Computed values

The complex formed by Cd replacing Ga and Sc replacing Ga in gallium(III) nitride (GaN) (charge 0, spin 1/2, about Cs symmetry, nucleus: Ga with 4 N at 1.93 to 1.95 Å, 1.95 Å from the atom with the most spin, mean of 2 alike) was studied in DD-PBE0 on HSE06 geometries, where its nuclear quadrupole coupling constant (NQCC) of gallium-69 equals 13.7 MHz and its Voronoi spin population of the atom equals -0.005 electrons.
Li on Ga's site next to interstitial H in beta-Ga2O3 (C2/m) (charge 0, spin 1/2, on the Ga site with 4 O at a mean 1.84 Å, about C1 symmetry, nucleus: Ga with 4 O at 1.83 to 1.86 Å, 3.28 Å from the atom with the most spin) was studied in DD-PBE0 on HSE06 geometries (remark: the sign means little, as η is near 1), where its nuclear quadrupole coupling constant (NQCC) of gallium-69 equals 15.9 MHz.